Calculated properties

gaseous TaBr2 by r2SCAN-D4//PBE0-D3(BJ) (remark: a ground state's spin is unsure) => quartet → BS doublet spin-state energy ΔE 17.9 kJ/mol
CuAl (C2/m), off-center substitutional F at the Al site, the 2d Al site, cell with β = 125° by r2SCAN meta-GGA => Ω_rel (supercell size: 240 sites) 1.6 Å³, distance from the point-defect atom to the closest aluminum atom 1.87 Å, off-center displacement of the F defect atom 1.38 Å, Bader charge of the F defect atom -1.00 e
Sc-P co-doped m-Hf0.5Zr0.5O2 (P21/c), 3.12 cat% Sc and 3.12 cat% P, stress-free, one quasi-random Hf15Zr15ScPO64 cell by r2SCAN+rVV10 => Q_Bader(Sc), mean 2.13 e, Q_Bader(Hf), mean 2.72 e, Q_Bader(Zr), mean 2.68 e, Q_Bader(P), mean 3.84 e, Q_Bader(O), mean -1.36 e
ordered Ge0.25Si0.75 (P-4m2), C incorporated on the Si sublattice, an ordered alloy, on the 1c site with 4 Si neighbours at a mean 2.36 Å, with the pure elements as reservoirs by HSE06 hybrid DFT (remark: not checked against measurements) => formation energy (EF = Eg/2) 1.71 eV, most stable charge state with the Fermi level at midgap 0.00 e, E_f(q = 0, EF = E_VBM) 1.71 eV
La2Si2O7 (amorphous), reaction Si-O + H2O → Si-OH + H-O of one molecule with one Si-O bond, at one 1.61 Å bond picked for a low transition state, with the attacked Si bonded to 4 O, and the leaving O to 1 Si and 2 La at angles of 115° and 144° to the bond by r2SCAN+rVV10 (remark: barely checked against measurements; a learned potential made the glass; other bonds change too; probably about 0.2 eV too low, to judge by coupled cluster on molecules; the search is unsure in glasses with a metal; the highest of 2 saddles; includes the molecule's move from another atom, where it may react more easily; the attacked bond doesn't fully break) => energy barrier relative to the most stable pre-reaction complex at the bond 0.49 eV
MgCl2 surface with (10-14) orientation, reaction Mg* + 2 Cl* + 2 CF3COOH(g) → Mg vacancy + Mg(CF3COO)2(g) + 2 HCl(g) at a top Mg atom (originally bonded to 5 Cl), 1.56 nm² cell by RPBE//r2SCAN+rVV10 (remark: r2SCAN+rVV10 missed its lab check on which materials etch) => ΔE_overall per atom removed 1.64 eV
wurtzite BeO (P63mc), P on O's site, charge -1, no free-carrier scattering, 1e20 defects/cm³, averaged over directions by PBEsol (partly with r2SCAN force constants) + T-matrix and Boltzmann transport (remark: the same calculation in r2SCAN missed its lab check on dopants that give free carriers; the change in the bonds probably reaches beyond the atoms calculated) => phonon thermal conductivity at 300 K with the defect's mass mismatch but unchanged force constants 272 W/(m·K)
alpha-Al2O3 (R-3c), P on O's site, charge 0, spin 1/2, about C2 symmetry, nucleus: O with 4 Al at 1.81 to 2.12 Å, 2.79 Å from the atom with the most spin, mean of 2 alike by HSE06 hybrid DFT => site-projected net spin of p character (PAW sphere) 0.007 electrons
single Ir_Si defect 3.1 Å beneath the Si-terminated (111) surface of C54-TiSi2, axes a < b < c by r2SCAN+rVV10 on rescaled rev-vdW-DF2 geometries (remark: the same calculation in rev-vdW-DF2 missed its lab check on pure metals; the clean surface is partly reconstructed) => formation energy of substitutional Ir on the Si site (referenced to the elemental solids) 0.18 eV, energy of segregation from the corresponding site 4.4 Å deep to this site (negative if favorable) -0.32 eV
the reaction CCCCC* → CCCC* + C* on Ir(111) by optB88-vdW//rev-vdW-DF2 (remark: not checked against measurements) => reaction energy relative to isolated adsorbed species, without coadsorbate interactions -0.03 eV
clean Ru(0001), O atom (bonded to S, and to Ru of the surface; one of 2 alike) of intact adsorbed MeSO3H, coverage 0.99 per nm² by RPBE ΔSCF on r2SCAN+rVV10 geometries (remark: not checked against measurements; at best metastable, as a reacted form is lower) => core-level O 1s binding-energy shift (relative to O bonded to S in gaseous MeSO3H, after adding the adsorbate-free surface's work function) -0.82 eV
amorphous TiO2 film surface with an areal OH density of 4.1/nm², reaction O-H* + MoO2Cl2 → O-MoO2Cl* + HCl, 1.46 nm² cell by ωB97M-V//r2SCAN+rVV10 (remark: r2SCAN+rVV10 missed its lab check on barriers; a higher saddle may lie on the way; one patch of a glass that a learned potential made) => activation energy from the adsorbed state 0.54 eV, ETS − E(separated reactants) -0.78 eV
amorphous InGaZnO4 (cooled at 270 K/ps), Zn atom (bonded to 4 O at 1.93 to 2.01 Å), defect-free, quenched sample 8 by r2SCAN meta-GGA (remark: such values missed their lab check; a learned potential made the glass) => ⁶⁷Zn quadrupolar coupling constant C_Q 23.2 MHz, EFG asymmetry parameter η 0.55
Al(110) surface carrying 6.7 adsorbed fluorine atoms per nm², with no termination before adsorption, 0.90 nm² cell by r2SCAN+rVV10 (remark: a rebuilt layer, which a real surface needn't reach; this method missed its lab check on level shifts) => work function 5.11 eV, work function change relative to the unmodified surface 0.93 eV
Me2NH on bare Pd(111), coverage 0.95 per nm², intact by rev-vdW-DF2 (remark: the same calculation in r2SCAN+rVV10 missed its lab check) => ΔE_ads (negative means binding) -1.27 eV
tetragonal SnO2 (P42/mnm) doped with 8.6×10²⁰ cm⁻³ Zr (3.12% of the Sn sites), periodic array of neutral dopants, at the undoped r2SCAN lattice, no spin-orbit coupling by HSE06 on r2SCAN geometries (remark: not checked against measurements) => mean energy of the second-lowest Zr d level in the conduction band (above the valence band edge) 6.44 eV, bottom of the second-lowest Zr d level in the conduction band (above the valence band edge) 6.33 eV, top of the second-lowest Zr d level in the conduction band (above the valence band edge) 6.49 eV, filling of the second-lowest Zr d level in the conduction band 0.0 %, share on Zr of the second-lowest Zr d level in the conduction band 40 %
the first intermediate in the aqueous cleavage of the Si-B bond of Si(OH)3-BH3⁻ (a cluster model of boron-doped silicon) by water, 3 further explicit waters, in pure water, direct path with no adduct; at this point: with the bond whole by ωB97M-V/SMD//B3LYP-D4 => Si-B WBO (bond to leaving group) 0.36, net atomic charge of the silicon centre from intrinsic atomic orbitals 1.85 e, leaving B atom charge (IAO) -0.38 e
the gas-phase dissociation GaMe2(OCH2CF3)⁻ → GaMe2⁻ + OCH2CF3 by ωB97M-V//ωB97X-D3(BJ) (remark: not checked against measurements) => fragmentation energy at 0 K 3.61 eV
interfacial O vacancy in the SiO2/Si(001) model 3, 2.7 Å into the amorphous SiO2 from interface 1, at a site bonded to 2 Si by r2SCAN meta-GGA (remark: one site in one model; one charge is only metastable; not converged with the cell's size; the same calculation in HSE06 missed its lab check) => Et − Ev (+2/+1), Si -0.07 eV, Et − Ev (+2/0), Si -1.77 eV
amorphous In2O3, O atom (bonded to 4 In; 2.94 Å from the defect) at interstitial H (charge -1; as H on metal; nearest metals In at 1.8 Å, In at 1.9 Å, In at 3.2 Å, In at 3.3 Å and In at 3.4 Å) by HSE06 on r2SCAN geometries (remark: such values missed their lab check; a learned potential made the glass; usually not the lowest form at this charge; includes a lasting rearrangement of the glass) => C_Q (e²qQ/h) of ¹⁷O -1.15 MHz
self-trapped holes (peroxide, charge state +2) in amorphous Ga-Zn-O (Ga:Zn = 2:1), on atoms within a few Å of an O site at the top of the valence band, originally bonded to Ga at 1.85 Å, Zn at 1.91 Å, Zn at 1.94 Å by DD-PBE0 (remark: a learned potential made the glass; not checked against measurements, and a related check on crystals missed; a single hole may be bound too weakly; one site in one model) => effective electron correlation energy (U) -1.05 eV
amorphous indium-zinc oxide (1:2 In:Zn), O atom (neighbours Zn at 1.91 Å (which has 4 O), Zn at 2.00 Å (4 O), In at 2.15 Å (5 O), In at 2.27 Å (4 O); 2.49 Å from the defect) at an O vacancy holding one H (charge 0; as H on metal; the missing O was bonded to 1 In and 3 Zn; nearest metals In at 1.9 Å, Zn at 1.9 Å, In at 2.4 Å, In at 2.6 Å and Zn at 3.2 Å) by HSE06 on r2SCAN geometries (remark: not checked against measurements; a learned potential made the glass; it may ionize in a larger cell; this form is never the stable one in HSE06) => ¹⁷O a_iso -70.6 MHz, smallest-magnitude principal value of the ¹⁷O hyperfine tensor -56.1 MHz, principal value of A(¹⁷O) with the second-largest magnitude -56.3 MHz, ¹⁷O hyperfine coupling Azz (largest-magnitude principal value) -99.3 MHz
polar orthorhombic (Pca21) Hf0.5Zr0.5O2 with Al on 12.5% of the cation sites, Ti on 6.25% of the cation sites and compensating vacancies on 3.12% of the O sites, stress-free, one quasi-random Hf13Zr13Al4Ti2O62 cell, lowest unconstrained path found for polarization reversal in 32 formula units by GGA-PBEsol (remark: not checked against measurements; a more distorted form of the stress-free polar phase is lower) => energy barrier to polarisation reversal, ΔEb 10.3 meV per formula unit
bare W(110), reaction MoCl5 → MoCl5* (between the inhibitors) at a full inhibitor layer of 1-hexene (bound by BuCHCH2 → C6H11* + ½ H2; 3.4 per nm²), 1.48 nm² cell by r2SCAN+rVV10 (remark: not checked against measurements; the adsorbed precursor is ionized, so this holds only at about one per cell; the inhibitors move aside, over an unknown barrier; the top may be a constrained point on the way into the layer) => activation energy from the adsorbed state 0.71 eV
α-quartz silica (P3221), O–Ge defect pair (O_i–Ge_Si), charge +2, spin 1, about C1 symmetry, nucleus: O with 2 Si at 1.57 to 1.65 Å, 3.32 Å from the atom with the most spin by HSE06 hybrid DFT => ¹⁷O Fermi contact term -4.06 MHz, ¹⁷O anisotropic HFCC A_aniso (A∥ = A_iso + 2A_aniso) -1.55 MHz, ¹⁷O quadrupolar coupling constant CQ -5.03 MHz, EFG asymmetry parameter η 0.35, spin density integrated over the atom's Voronoi cell 0.015 electrons, spin-up minus spin-down s occupation in the atom's PAW sphere 0.001 electrons
zinc- and hafnium-codoped wurtzite AlN, with 12.5% and 12.5% of cation sites occupied, respectively, stress-free, one quasi-random Al36Zn6Hf6N48 cell by r2SCAN+rVV10 (remark: this method missed its lab check) => thickness-mode electromechanical coupling coefficient kt² 13.3 %
AlN(0001) with 0.75 ML NH2 + 0.25 ML NH3 on the surface Al atoms, tricarbonyl(2,3-dimethylbutadiene)ruthenium adsorbed, 1.00 nm² cell by rev-vdW-DF2//r2SCAN+rVV10 (remark: not checked against measurements; the polar slab has an unscreened field) => energy of molecular adsorption, with negative values meaning bound -0.56 eV
bare Mo(110), reaction SiH2(NEt2)2 → SiH(NEt2)2* + H* (SiH2(NEt2)2 = bis(diethylamino)silane) at a full inhibitor layer of butanethiol (bound by BuSH → C4H9S* + ½ H2; 5.9 per nm²), less one molecule per cell,, 1.54 nm² cell, gas at 10 Pa by transition-state theory on optB88-vdW//r2SCAN+rVV10 (remark: not checked against measurements; from a constrained structure, not a true saddle; with estimated vibrations) => log10(k/s⁻¹) from the adsorbed state at 250 °C -37.0
yttrium aluminum garnet (YAG), B incorporated on the Al sublattice, on the 24d site with 4 O neighbours at a mean 1.77 Å by DD-RSH-CAM (remark: this charge state isn't settled) => dNN(B–O) at q = 0 1.53 Å, Δr(B) from the lattice site, q = 0 0.00 Å, dNN(B–O) at q = -2 1.52 Å, Δr(B) from the lattice site, q = -2 1.08 Å
one Ti atom replacing one Si atom 4.1 Å under the Si-terminated (10-12) face of NbSi2 by r2SCAN+rVV10 on rescaled rev-vdW-DF2 geometries (remark: the same calculation in rev-vdW-DF2 missed its lab check on pure metals) => formation energy of substitutional Ti on the Si site (referenced to the elemental solids) 0.96 eV
second transition state in the aqueous cleavage of the B-O bond of B(OH)2-OSi(OH)3 (a cluster model of borosilicate glass) by H2O2 (keeping its O-O bond), 3 further explicit waters, etchant at 1 mol/L, associative path; at this point: H transfer by ωB97M-V/SMD//B3LYP-D4 => B-O WBO (bond to leaving group) 0.62, net atomic charge of the boron centre from intrinsic atomic orbitals 0.89 e, leaving O atom charge (IAO) -0.82 e
a-Si3N4 surface bearing 4.3 NH2 groups and 4.3 NH groups per nm², HfCl4 adsorbed on a full inhibitor layer of methanesulfonic acid (bound by MeSO3H + NH2* → CH3SO3* + NH3; 3.4 per nm²), 1.16 nm² cell, gas at 10 Pa by transition-state theory on rev-vdW-DF2//r2SCAN+rVV10 (remark: not checked against measurements; one patch of a glass that a learned potential made; the slab has a lower form; with estimated vibrations) => log10 of the equilibrium site occupancy (fraction of sites) by the intact molecule at 250 °C, neglecting reactions -2.8